Simulation summary

Calculations on the Sb_Al^{0} defect (next to 3 As and 1 Sb) in Al2In4As3Sb3 (P1, #1) (calculated in a cell of 24 atoms) with PBEsol+D3(BJ) yield a theoretical HOMO-LUMO energy gap ΔEHL of 0.000 eV.
Calculations on the Ga_Sn defect in ordered Sn0.25Si0.75 (P-4m2, #115) (site fraction 1/8) with PBEsol yield a theoretical HOMO-LUMO energy gap ΔEHL of 0.000 eV.
Calculations on Bi substituting for Te (site 3 of 5) in Sn2Sb2Te5 (Cm) (1 in 20) with PBE yield a theoretical HOMO-LUMO energy gap ΔEHL of 0.000 eV.
With HSE06, we obtain for BiAg2O3 (Pc, #7) a theoretical HOMO-LUMO energy gap ΔEHL of 1.401 eV.
Calculations on the F_O defect (site 2 of 2) in ordered Ge0.5Si0.5O2 (C222_1, #20) (site fraction 1/16) with HSE06@PBE yield a theoretical HOMO-LUMO energy gap ΔEHL of 2.159 eV, a total spin magnetic moment of the cell of 1 μB and a highest spin moment of any atom of 0.233 μB.
With PBEsol, we obtain for the Ge_Si^{0} defect in ordered Mg2Si0.5Ge0.5 (P4/mmm, #123) (calculated in a cell of 24 atoms) a theoretical HOMO-LUMO energy gap ΔEHL of 0.015 eV.
With r²SCAN, we obtain for P substituting for Si (site 6 of 7) in Si7Ge6Sn (Cm) (1 in 21) a theoretical HOMO-LUMO energy gap ΔEHL of 0.000 eV.
With PBE, we obtain for the As_Al^{0} defect (site 3 of 3) in ordered Ga0.625Al0.375As (P3m1, #156) (calculated in a cell of 48 atoms) a theoretical HOMO-LUMO energy gap ΔEHL of 0.101 eV.
Calculations on the Ge_In defect (site 1 of 3) in ordered Sc0.5In0.5N (P3m1, #156) (site fraction 1/9) with PBE0 yield a theoretical HOMO-LUMO energy gap ΔEHL of 0.000 eV.
Calculations on the Te_Sb defect in chalcopyrite-type SnZnSb2 (site fraction 1/16) with optB88-vdW yield a theoretical HOMO-LUMO energy gap ΔEHL of 0.000 eV.
With PBEsol, we obtain for ordered Sn0.375Si0.125Ge0.5 (P3m1, #156) a theoretical HOMO-LUMO energy gap ΔEHL of 0.000 eV.
With PBE+D3, we obtain for Hg2Zn4Se3Te3 (P3m1) a theoretical HOMO-LUMO energy gap ΔEHL of 0.000 eV.